DFT results

[GGA-PBEsol] ceria (ceric oxide): frequency of the lowest Γ-point optical mode (negative values denote imaginary frequencies) = 279.8 cm⁻¹, relative permittivity εr (electronic contribution, averaged over directions) = 7.821, orientationally averaged refractive index in the long-wavelength limit = 2.797, optical anisotropy Δn (ne − no) = 0.000 [experiment: electronic permittivity = 5.31 (fluorite), refractive index = 2.2 (fluorite, infrared)]
[GGA-PBEsol] Hf2TiC2N (space group P-3m1): elastic stiffness c33 = 517.6 GPa, elastic stiffness c44 = 211.7 GPa, Poisson's ratio (Voigt–Reuss–Hill average) = 0.195, polycrystalline P-wave velocity = 6.989 km s⁻¹, aggregate shear-wave velocity VS = 4.303 km s⁻¹, Debye temperature from elastic wave velocities = 631.4 K